{"compound": "cesium bismuth tin sulfide Cs2Bi2SnS6", "space_group": "C2/m", "method": "r2SCAN+rVV10", "electric field gradient (EFG) Vzz at cesium nuclei [×10²¹ V/m²]": -13.3, "EFG asymmetry parameter η at the Cs site": 0.27, "Cs NQCC (absolute value) [MHz]": 1.10, "position of the highest-frequency peak in the cesium NQR spectrum [MHz]": 0.234, "electric field gradient (EFG) Vzz at bismuth nuclei [×10²¹ V/m²]": 3.52, "EFG asymmetry parameter η at the Bi site": 0.59}
{"compound": "magnesium ruthenium tin germanide Mg2Ru2SnGe", "space_group": "P4mm", "method": "DFT-r2SCAN", "electric field gradient (EFG) Vzz at germanium nuclei [×10²¹ V/m²]": 1.79, "EFG asymmetry parameter η at the Ge site": 0.00, "Ge NQCC (absolute value) [MHz]": 8.50, "position of the highest-frequency peak in the germanium NQR spectrum [MHz]": 1.42}
{"compound": "MoPt2-type CrNi2", "method": "DFT-r2SCAN", "electric field gradient (EFG) Vzz at chromium nuclei [×10²¹ V/m²]": 0.32, "EFG asymmetry parameter η at the Cr site": 0.12, "Cr NQCC (absolute value) [MHz]": 1.16, "position of the highest-frequency peak in the chromium NQR spectrum [MHz]": 0.581, "electric field gradient (EFG) Vzz at nickel nuclei [×10²¹ V/m²]": 1.43, "EFG asymmetry parameter η at the Ni site": 0.76}
{"compound": "tantalum copper silicide Ta2CuSi", "space_group": "Amm2", "method": "DFT-r2SCAN", "electric field gradient (EFG) Vzz at copper nuclei [×10²¹ V/m²]": 1.47, "EFG asymmetry parameter η at the Cu site": 0.11, "Cu NQCC (absolute value) [MHz]": 7.80, "position of the highest-frequency peak in the copper NQR spectrum [MHz]": 3.91, "electric field gradient (EFG) Vzz at silicon nuclei [×10²¹ V/m²]": 0.76, "EFG asymmetry parameter η at the Si site": 0.50}